According to ωB97M-V/C-PCM//B3LYP-D4, the aqueous cleavage of the Si-N bond of Si(OSiH3)2(OH)-NHSiH3 (a cluster model of silicon oxynitride) by water (helped by H3PO4) (3 further explicit waters, etchant at 1 mol/L, associative path) (remark: this method missed its lab check; in ωB97M-V/SMD it lies below a neighboring minimum, so is no barrier from that side) has a ΔG(separated reactants → TS2) at 25 °C (H transfer) of 35.5 kJ mol⁻¹ and a ΔG(separated reactants → Si-N cleavage TS3) at 25 °C of 36.7 kJ mol⁻¹. At the r2SCAN-D4/SMD//B3LYP-D4 level, the aqueous cleavage of the Si-O bond of SiF3-OSO2OH (a cluster model of SiO2 in sulfuric acid) by acid hydrolysis with H3O⁺ (3 additional explicit water molecules, 1 M etchant, associative mechanism) (remark: this method missed its lab check; no saddle was found, so a constrained structure stands in for it; probably too high, as the hydronium must stay beside the bond) shows a relative free energy of TS2 at 25 °C (Si-O bond formation, separated reactants taken as zero) of 14.6 kJ mol⁻¹. According to LC-ωPBE-D3(BJ)/SMD//B3LYP-D4, hydrolytic Si–O bond scission by H₃O⁺ in aqueous acid for silicon oxynitride modeled as the Si(NHSiH₃)(OSiH₃)(OH)-OSiH₃ cluster (3 additional explicit water molecules, 1 M etchant, associative mechanism) (remark: this method missed its lab check; in ωB97M-V/SMD it lies below a neighboring minimum, so is no barrier from that side) has a ΔG(separated reactants → TS2) at 25 °C (H transfer) of 36.4 kJ mol⁻¹. At the ωB97M-V/C-PCM//B3LYP-D4 level, the aqueous cleavage of the Si-O bond of Si(OSi(OH)3)2F-OSi(OH)3 (a cluster model of SiO2) by HF with H3O⁺ (3 more waters included explicitly, 1 mol dm⁻³ etchant with its components already associated, proceeds associatively) (remark: this method missed its lab check; in ωB97M-V/SMD it lies below a neighboring minimum, so is no barrier from that side) shows a free energy of the second transition state (Si–O bond breaking and hydrogen transfer) with respect to the isolated reactants at 25 °C of 58.6 kJ mol⁻¹.